First-principles data

Calculations on Mn3S2Te (P3m1) with PBE (remark: not the ground state) yield a formation energy of -0.3 eV atom⁻¹.
Calculations on Co2NiSn2S2 (C2/m, no. 12) with RPBE (remark: doubtful: it includes the strain energy of another functional's geometry) yield a formation energy of -0.2 eV atom⁻¹.
With r2SCAN, we obtain for BeCdHgSe3 (P3m1, no. 156) a formation energy of -0.5 eV atom⁻¹.
With MACE-MPA-0 (machine-learned potential), we obtain for Hf2ZrTaO8 (C222, no. 21) a formation energy of -3.4 eV atom⁻¹.
Calculations on BiPb2NbO6 (P4/mmm) with PBE yield a formation energy of -1.4 eV atom⁻¹.
With r2SCAN, we obtain for HfMoN2 (P-3m1, no. 164) a formation energy of -1.0 eV atom⁻¹.
With PBE, we obtain for Hf4RuN5 (I4/mmm, no. 139) a formation energy of -1.3 eV atom⁻¹.
Calculations on HgCoOSe (P3m1, no. 156) with PBEsol (remark: not the ground state) yield a formation energy of -0.3 eV atom⁻¹.
Calculations on RuRhAg2 (P4/mmm, no. 123) with PBE yield a formation energy of 0.7 eV atom⁻¹.
With PBE+D2, we obtain for CoNi2Cu (R3m, no. 160) (remark: doubtful: it includes the strain energy of another functional's geometry) a formation energy of 0.0 eV atom⁻¹.
Calculations on Pd2Co2GeSi (P-6m2, no. 187) with PBEsol (remark: not the ground state) yield a formation energy of -0.2 eV atom⁻¹.
Calculations on BaCaTi2O6 (Amm2, no. 38) with TPSS yield a formation energy of -3.2 eV atom⁻¹.
With WC, we obtain for Rb4PtPdC4 (P-3m1, no. 164) (remark: doubtful: it includes the strain energy of another functional's geometry) a formation energy of 0.0 eV atom⁻¹.
With PET-MAD-S 1.6 (machine-learned potential), we obtain for CdN4 (C2/m, no. 12) a formation energy of 0.6 eV atom⁻¹.
Calculations on Ga2NP (P-6m2, no. 187) with rev-vdW-DF2 yield a formation energy of 0.4 eV atom⁻¹.
Calculations on W4GaSe8 (F-43m, no. 216) with PBEsol yield a formation energy of -0.5 eV atom⁻¹.